Simulation summary

formula, case, method, remark, result
a-InGaZnO₄, "O atom (bonded to 2 In and 1 Zn; 3.76 Å from the defect) at an O vacancy (charge 0; the missing O was bonded to 3 In and 1 Zn; nearest metals In at 1.5 Å, In at 2.0 Å, In at 2.4 Å, Zn at 2.5 Å and Zn at 3.1 Å)", r²SCAN, such values missed their lab check; a learned potential made the glass, ¹⁷O QCC (C_Q) 4.80 MHz; EFG tensor asymmetry 0.59
isolated system of one neutral calcium atom and one neutral hafnium atom, "lowest state found, referenced to the free atoms", scalar-relativistic PBE0, not checked against measurements, interaction energy ΔE_int at 0.3 Å 8235.1 eV; interaction energy ΔE_int at 0.35 Å 5486.8 eV; interaction energy ΔE_int at 0.4 Å 3765.8 eV; interaction energy ΔE_int at 0.45 Å 2627.6 eV; interaction energy ΔE_int at 0.5 Å 1874.8 eV; interaction energy ΔE_int at 0.6 Å 1026.5 eV
reaction H2* → 2 H* on Mo(110) precovered with 1.1 PhEt per nm², "1.75 nm² cell, PhEt: ethylbenzene", optB88-vdW//rev-vdW-DF2, the same calculation in rev-vdW-DF2 missed its lab check on clean surfaces' barriers, transition-state energy relative to the separately adsorbed products 1.06 eV; ETS − E(gas-phase reactant) -0.27 eV
clean (0001) facet of Ru, "reaction SiH(NMe2)3 → Si(NMe2)3* + H* (SiH(NMe2)3 = tris(dimethylamino)silane) at a full inhibitor layer of (dimethylamino)trimethylsilane (bound by SiMe3(NMe2) → SiC5H14N* + ½ H2; 1.9 per nm²), less one molecule per cell,, cell footprint 1.57 nm², gas pressure set to 10 Pa", transition-state theory on r²SCAN+rVV10, not checked against measurements; with estimated vibrations, log10 of the reactive sticking coefficient at 250 °C 0.0